At the DFT-LDA level, rhombohedral KNaLiAg3P2 (space group No. 160) shows an E_onset (α = 10 μm⁻¹) of 1.197 eV, an optical constant n at 589 nm of 3.608, an optical constant n at 193 nm of 0.992 and an extinction coefficient at 193 nm of 1.337. According to hybrid DFT (HSE06), tetragonal zinc tantalate (space group No. 136) (+0.5% isotropic strain within the (100) plane) has an E_onset (α = 10 μm⁻¹) of 4.944 eV, a 589 nm reflectivity of 14.31 %, an optical constant n at 589 nm of 2.217, an extinction coefficient at 589 nm of 0.000, an optical constant n at 193 nm of 2.573 and an extinction coefficient at 193 nm of 1.399. According to rev-vdW-DF2, Sb2Te3 (space group P21/m) has an E_onset (α = 10 μm⁻¹) of 0.670 eV, a 589 nm reflectivity of 62.93 %, an optical constant n at 589 nm of 4.028, an extinction coefficient at 589 nm of 4.264, an optical constant n at 193 nm of 1.068 and an extinction coefficient at 193 nm of 1.603. Experiment gives Sb2Te3 (trigonal, R-3m) a refractive index of 9. At the DFT (PBEsol) level, trigonal HgZn5S5Se (space group No. 156) (ε_[0001] = -1.6%, uniaxial) shows an E_onset (α = 10 μm⁻¹) of 3.019 eV, a 589 nm reflectivity of 23.52 %, an optical constant n at 589 nm of 2.866, an extinction coefficient at 589 nm of 0.209, an optical constant n at 193 nm of 2.400 and an extinction coefficient at 193 nm of 1.950. According to DFT (r2SCAN), chalcopyrite magnesium germanium phosphide has an E_onset (α = 10 μm⁻¹) of 2.533 eV, a 589 nm reflectivity of 30.80 %, an optical constant n at 589 nm of 3.495, an extinction coefficient at 589 nm of 0.001, an optical constant n at 193 nm of 1.748 and an extinction coefficient at 193 nm of 2.423. According to HSE06+D3(BJ), GaAlS3 (space group Cmc21) has an E_onset (α = 10 μm⁻¹) of 4.667 eV, a 589 nm reflectivity of 18.08 %, an optical constant n at 589 nm of 2.480, an extinction coefficient at 589 nm of 0.000, an optical constant n at 193 nm of 3.146 and an extinction coefficient at 193 nm of 1.468. At the DFT (PBEsol) level, monoclinic BaSeF6 (space group No. 5) (with the lattice vectors of BaSF6) shows an E_onset (α = 10 μm⁻¹) of 4.689 eV, a 589 nm reflectivity of 7.738 %, an optical constant n at 589 nm of 1.771, an extinction coefficient at 589 nm of 0.000, an optical constant n at 193 nm of 1.594 and an extinction coefficient at 193 nm of 0.520. At the r2SCAN+rVV10 level, Bi3SbSe2Te4 (space group Pm) shows an E_onset (α = 10 μm⁻¹) of 1.319 eV, a 589 nm reflectivity of 59.17 %, an optical constant n at 589 nm of 6.146, an optical constant n at 193 nm of 0.990 and an extinction coefficient at 193 nm of 1.089. According to DFT (PBEsol), Sn2Cd6S7Se (space group P3m1) has an E_onset (α = 10 μm⁻¹) of 1.640 eV, a 589 nm reflectivity of 21.82 %, an optical constant n at 589 nm of 2.667, an extinction coefficient at 589 nm of 0.445, an optical constant n at 193 nm of 2.054 and an extinction coefficient at 193 nm of 1.655. According to r2SCAN+D3(BJ), rhombohedral Sn2O3H2 (space group No. 148) has an E_onset (α = 10 μm⁻¹) of 3.692 eV, a 589 nm reflectivity of 12.95 %, an optical constant n at 589 nm of 2.124, an extinction coefficient at 589 nm of 0.011, an optical constant n at 193 nm of 2.019 and an extinction coefficient at 193 nm of 0.891. According to revM06, anatase titania (space group No. 141) has an E_onset (α = 10 μm⁻¹) of 6.186 eV, a 589 nm reflectivity of 12.79 %, an optical constant n at 589 nm of 2.113, an extinction coefficient at 589 nm of 0.000, an optical constant n at 193 nm of 2.943 and an extinction coefficient at 193 nm of 0.275. Measurements on it find a refractive index of 2.56 (anatase, single crystal, at 589 nm, natural mineral). At the hybrid DFT (HSE06) level, HP-clinoenstatite magnesium metasilicate (+1% isotropic strain within the (100) plane) shows an E_onset (α = 10 μm⁻¹) of 7.991 eV, a 589 nm reflectivity of 5.536 %, an optical constant n at 589 nm of 1.615, an extinction coefficient at 589 nm of 0.000, an optical constant n at 193 nm of 1.768 and an extinction coefficient at 193 nm of 0.000. Experiment gives unstrained MgSiO3 (clinoenstatite, P21/c) a refractive index of 1.66 (at 589 nm).